DFT results

* HfTiSi (Fmmm): PBEsol+DMFT largest screened d-shell local moment in the paramagnetic phase 0.093 μ_B, highest instantaneous on-site magnetic moment of the d electrons 1.621 μ_B, quasiparticle mass renormalization 1.115
* V2CoSi2 (Immm): DFT-PBEsol (remark: without LO-TO splitting) maximum zone-center phonon frequency (no LO-TO splitting) 554 cm^-1
* AuGaTe2 (I-42d): DFT-PBEsol frequency of the lowest Γ-point optical mode (negative values denote imaginary frequencies) 24.32 cm^-1
* ThTlInF6 (P-6): DFT-r2SCAN unit-cell edge length a 6.853 Å, unit-cell parameter c 3.842 Å, ρ_calc 7.068 g/cm^3, ⟨d_NN⟩ 2.441 Å, d_min(In–first shell) 2.718 Å, maximum first-shell bond length around indium 3.017 Å
* CaAg2Sn (P4/mmm): DFT-HSE06 frequency of the lowest Γ-point optical mode (negative values denote imaginary frequencies) 47.63 cm^-1
* CuRhAl2 (P4/mmm): r²SCAN+rVV10 DOS near E_F (about ±0.4 eV) 0.346 states/eV per atom
* Ag2ZnSnS3Se (Cm): DFT-PBEsol volume per atom 23 Å³/atom
* PbZnSeTe (P3m1): vdW-DF3-opt1 calculated electronic band gap 0.0 eV
* CaAu2Te2 (P-3m1): optPBE-vdW calculated electronic band gap 0.0 eV
* CdHg4Zn3Te8 (P3m1): DFT-PBEsol bulk modulus K 44 GPa
* Na3Li5Te4 (P-43m): PET-OMat-S (machine-learned potential) volume per atom 27 Å³/atom
* NbRhAu (I4mm): PET-OMat-S (machine-learned potential) (remark: without LO-TO splitting) maximum zone-center phonon frequency (no LO-TO splitting) 189 cm^-1
* ZrGaAl2 (I4/mmm), at 15 GPa: DFT-r2SCAN unit-cell edge length a 3.782 Å, unit-cell parameter c 8.755 Å, ρ_calc 5.700 g/cm^3, ⟨d_NN⟩ 2.674 Å, d_min(Ga–first shell) 2.674 Å, maximum first-shell bond length around gallium 2.892 Å
* LaSbO4 (Cmmm): DFT (LDA) conduction-band effective mass 0.38 m0
* Nb2IrCo3 (R-3m): WC calculated electronic band gap 0.0 eV
* BeHgMg2Te4 (R3m): MACE-MPA-0 (machine-learned potential) ΔE_f -0.5 eV/atom
* NaLaVO4 (P4/nmm), -2.25% uniaxial strain along [001], other dimensions held: DFT-PBEsol (remark: not the ground state; doubtful) ΔE vs. the undeformed cell 2.846 meV atom⁻¹, axial stress under uniaxial loading (tensile positive) -3.304 GPa
* In2AlP2As (I-4m2): PET-OMAD-S+D3(BJ) (machine-learned potential) elastic modulus C44 40.75 GPa, Voigt-Reuss-Hill Poisson ratio ν_VRH 0.313, Vickers hardness predicted by an empirical model 4.633 GPa, polycrystalline longitudinal elastic wave velocity v_l 4.961 km/s, polycrystalline transverse sound velocity 2.588 km/s, Debye temperature (elastic) 299.8 K
* B2 CoGa: DFT-PBEsol DOS near E_F (about ±0.2 eV) 0.707 states/eV per atom, mean carrier speed at the Fermi energy 2.673 10⁵ m/s, G_Hill 75.33 GPa, Hill-averaged Young's modulus 201.0 GPa, elastic modulus C11 250.0 GPa, elastic modulus C12 178.4 GPa
* BaLa2TiO6 (C2/m): DFT-PBEsol frequency of the lowest Γ-point optical mode (negative values denote imaginary frequencies) -77.59 cm^-1, ε_∞ (isotropic average) 5.247, n_∞ (orientational average) 2.291
* Ta3Ga2B2 (Immm): PET-OMAD-S (machine-learned potential) (remark: doubtful: the cell and its end members may not have kept one structure) E_mix (ref. Ta3B4 and Ta3Ga4, both Immm) 202.1 meV atom⁻¹
* ZnSiO3 (Pm-3m): DFT-HSE06 calculated direct band gap 2.369 eV
* InB3Sb2As2 (Cm): DFT (LDA) DOS near E_F (about ±0.2 eV) 0.168 states/eV per atom
* KAg2InCl6 (R-3): DFT-PBEsol conduction-band effective mass 0.56 m0